Simulation summary

Within r²SCAN+rVV10, NaHg2F8 [C2/m] is found to have a size of the Hg NMR quadrupolar coupling CQ of 141 MHz and a highest NQR transition frequency for Hg of 71.0 MHz.

Interstitial germanium in tetragonal Ca4GeP4 [P4_2/nmc, #137] was studied in DFT-HSE06 (remark: further charges may be stable), where its (1+/0) CTL above the VBM equals 0.78 eV and its (1+/0) CTL below the CBM equals 0.03 eV.

Negative charge carriers (e⁻) in tetragonal Sc2Zr8O19 [P-4m2, #115] was studied in r²SCAN+SOC, where its Seebeck coefficient α for a doping density of 1e+18/cm³ at 900 K equals -557 μV K⁻¹, its Seebeck coefficient α for a doping density of 1e+19/cm³ at 900 K equals -359 μV K⁻¹ and its Seebeck coefficient α for a doping density of 1e+20/cm³ at 900 K equals -162 μV K⁻¹.

Within DFT-r2SCAN, orthorhombic ordered Ta0.75Nb0.25C [Cmmm, #65] is found to have an energy of the lowest-lying plasmon of 18.27 eV.